First-principles data

With DFT-r2SCAN, we obtain for HfTi3Si8 (space group C222) (+2% biaxial strain in the (001) plane) an electronic density of states near the Fermi level (within about 0.4 eV) of 0.331 states/eV per atom.

Calculations on SnGe2Si (space group Cm) (R3m order with 75% unlike pairs) with revTPSS yield an electronic density of states near the Fermi level (within about 0.4 eV) of 0.087 states/eV per atom.

With DFT-PBEsol, we obtain for tetragonal B2 Si1 Ti5 (space group I4/mcm) (on the lattice of V5B2Si) an electronic density of states near the Fermi level (within about 0.4 eV) of 1.091 states/eV per atom.

With DFT-PBEsol, we obtain for orthorhombic O4 Ti1 W1 (space group Pnc2) (-1.6% uniaxial strain along [100]) an electronic density of states near the Fermi level (within about 0.4 eV) of 0.624 states/eV per atom, an E<sub>strain</sub> of 2.326 meV/atom and a tension-positive uniaxial stress of -4.184 GPa.

Calculations on cubic Si1 Zr1 (space group Pm-3m) with PW91 yield an electronic density of states near the Fermi level (within about 0.4 eV) of 1.267 states/eV per atom and a ΔE relative to Cmmm of 215.7 meV/atom.

With WC, we obtain for orthorhombic Al7 Co3 Ti6 (space group Pmm2) (at 15 GPa) an electronic density of states near the Fermi level (within about 0.4 eV) of 0.844 states/eV per atom and a maximum local spin moment of 0.001 Bohr magnetons.

Calculations on monoclinic N3 Ti1 Zr2 (space group P2<sub>1</sub>/m) with DFT-r2SCAN yield an electronic density of states near the Fermi level (within about 0.4 eV) of 0.354 states/eV per atom.

Calculations on orthorhombic ordered Zr<sub>0.125</sub>Hf<sub>0.875</sub>Si (space group Pmmm) (on the lattice of ZrTi7Si8) with DFT-r2SCAN yield an electronic density of states near the Fermi level (within about 0.4 eV) of 0.364 states/eV per atom.

Calculations on trigonal N6 Nb1 Ti5 (space group P-3m1) with PBE+SOC yield an electronic density of states near the Fermi level (within about 0.4 eV) of 0.429 states/eV per atom.

With rev-vdW-DF2, we obtain for trigonal Mo2 Nb2 S1 Se7 (space group P3m1) an electronic density of states near the Fermi level (within about 0.4 eV) of 0.391 states/eV per atom.

Calculations on tetragonal Cd1 O3 Pb1 Zn1 (space group P4mm) with r²SCAN+rVV10 yield an electronic density of states near the Fermi level (within about 0.4 eV) of 0.045 states/eV per atom.

With DFT-PBEsol, we obtain for tetragonal Cr1 O2 (space group P4<sub>2</sub>nm) (remark: not the ground state) an electronic density of states near the Fermi level (within about 0.4 eV) of 0.556 states/eV per atom and a maximum local spin moment of 1.755 Bohr magnetons.